First-principles data

Compound & Space group & Method & Result \\
\hline
orthorhombic CsMgH$_{3}$ & - & r2SCAN & mean ΔE for complete H$_{2}$ loss 1.13 eV per molecule; theoretical weight loss on complete H$_{2}$ release 1.89 % \\
K2Mg3H8 & Cmmm & r2SCAN & mean ΔE for complete H$_{2}$ loss 1.10 eV per molecule; theoretical weight loss on complete H$_{2}$ release 5.07 % \\
cubic K2SiH6 & Fm-3m & r2SCAN & mean ΔE for complete H$_{2}$ loss 0.66 eV per molecule; theoretical weight loss on complete H$_{2}$ release 5.38 % \\
tetragonal K$_{4}$Mg$_{3}$H$_{10}$ & I4/mmm & r2SCAN & mean ΔE for complete H$_{2}$ loss 1.21 eV per molecule; theoretical weight loss on complete H$_{2}$ release 4.21 % \\
Na3(BH4)2 & R-3m & r2SCAN+rVV10 & mean ΔE for complete H$_{2}$ loss 1.13 eV per molecule \\
Rb2SrBe2H8 & R-3m & r2SCAN & mean ΔE for complete H$_{2}$ loss 1.39 eV per molecule; theoretical weight loss on complete H$_{2}$ release 2.83 % \\